Computed values

Nb3CN2 (R32), Sb substituting for Nb (site 1 of 2), 1 in 24 by HSE06 hybrid DFT => energy of substitution 6.8 eV
NbW2Mo (F-43m) by r2SCAN+SOC => volume 16 Å^3/atom
CsSn2Br5 (I4/mcm) by r2SCAN meta-GGA => formation energy from the elements -1.3 eV per atom
Ti3VC2Sb2 (P3m1), (11-20) surface, 4.8 Å film by DFT-LDA (remark: doubtful: it includes the strain energy of another functional's geometry) => E_surf 2.1 J/m^2
Ga3BN4 (P-43m) by HSE06 hybrid DFT => energy of mixing ΔE_mix (reference states: GaN and BN, both in space group F-43m) 215.9 meV/atom
Ga2S2Te (I41md), selenium incorporated on the gallium sublattice, on 1 of 12 sublattice sites by DFT (PBEsol) => total spin moment per cell 1 μ_B, highest spin magnetic moment among all atomic sites 0.153 μ_B
Fe2CoGe (F-43m), (110) surface, 6.0 Å film by HSE06 hybrid DFT => electronic DOS in a window of about ±0.2 eV centered on the Fermi energy 0.244 states/eV per atom, degree of spin polarisation around E_F -10.48 %, highest spin magnetic moment among all atomic sites 3.223 μ_B
Pt8PdCu2 (C2/m), (001) surface, 11.8 Å film by HSE06 hybrid DFT => electronic DOS in a window of about ±0.2 eV centered on the Fermi energy 0.676 states/eV per atom
CdClI (P21/m), atomically thin sheet, 1-layer by HISS => calculated E_gap 4.4 eV
AgCl (R3m), (11-20) surface, 10.4 Å film by HSE06 hybrid DFT => electron affinity 4.5 eV [measured: AgCl (Fm-3m): electron affinity 3 eV]
Ta2Co3Si (P63/mmc), (10-10) surface plane, d_slab = 12.5 Å by DFT (PBEsol) => electronic DOS in a window of about ±0.2 eV centered on the Fermi energy 1.100 states/eV per atom
HfZr2PtAuNiAl3 (Imm2) by DFT (PBEsol) => electronic DOS in a window of about ±0.4 eV centered on the Fermi energy 0.546 states/eV per atom, energy of mixing ΔE_mix (reference states: HfZr2Pt2NiAl3 and HfZr2Au2NiAl3, both in space group Amm2) 6.013 meV/atom
Ta4ScV7 (P2/m), large pair separation by DFT (PBEsol) => pair binding energy (negative = bound) -0.044 eV
Sn6SiO8 (F-43m) by HSE06 hybrid DFT => calculated largest gap near E_F 2.249 eV, calculated highest occupied to lowest unoccupied eigenvalue gap 2.249 eV
MgVN2 (R-3m), (10-10) surface plane, d_slab = 6.7 Å by r2SCAN+D3(BJ)-ATM (remark: doubtful: it includes the strain energy of another functional's geometry) => E_surf 2.8 J/m^2
HgZn3Se3Te (P3m1), bismuth incorporated on the tellurium sublattice, on 1 of 4 sublattice sites by vdW-DF2 (remark: doubtful: the moment doesn't fit the electron count, so bands are partly filled on this k-mesh) => total spin moment per cell 0.678 μ_B, highest spin magnetic moment among all atomic sites 0.122 μ_B
Fe8Co2Pd4CuNi (I4/mmm) by MACE-MPA-0 (machine-learned potential) => B_0 158 GPa
BeZnTe2 (Pmc21) by mBEEF => volume 25 Å^3/atom
BaLaAgS3 (P21/m), (010) surface plane, d_slab = 6.4 Å by r2SCAN+D4+SOC (remark: doubtful: it includes the strain energy of another functional's geometry) => E_surf 0.9 J/m^2
HfTa3V8 (P3m1), neutral Ta-on-V antisite (site 3 of 4), 36-atom cell, from the pure elements by SevenNet-l3i5 (machine-learned potential) => defect formation energy 0.6 eV
PtB (I4/mmm), (100) surface plane, d_slab = 3.8 Å by DFT (PBEsol) (remark: doubtful) => electronic DOS in a window of about ±0.2 eV centered on the Fermi energy 0.471 states/eV per atom
anatase-type ZrO2 (I41/amd), (110) surface plane, d_slab = 5.7 Å by DFT-LDA => electron affinity 3.2 eV [measured: ZrO2 (phase not stated): electron affinity 2.4 eV]
6R-TaSe2, cobalt incorporated on the tantalum sublattice (site 2 of 2), on 1 of 8 sublattice sites by DFT (PBEsol) (remark: doubtful: it includes the strain energy of another functional's geometry) => energy of substitution 2.0 eV
V5Co (Cmmm), (010) surface plane, d_slab = 18.3 Å by r2SCAN meta-GGA => electronic DOS in a window of about ±0.2 eV centered on the Fermi energy 1.121 states/eV per atom